We ran RPBE on rescaled r2SCAN geometries on cleavage fracture on a (100) plane decorated with Ru_Ti substitutional defects in TiN (Fm-3m) (2.79 Ru per nm² or 1 per 4 primitive cells of the plane, neutral cell, cut between atomic planes 2.12 Å apart, with Ti and N outermost on both sides) (remark: not checked against measurements) and found that its change in rigid work of separation per Ru atom relative to the pure crystal is -0.76 eV, its ideal cleavage strength (rigid separation, estimated at the opening where the r2SCAN stress peaks) is 25.2 GPa and its relative change in maximum cleavage stress with respect to the pristine crystal, estimated at the separation where the r²SCAN traction peaks is -6.6 %.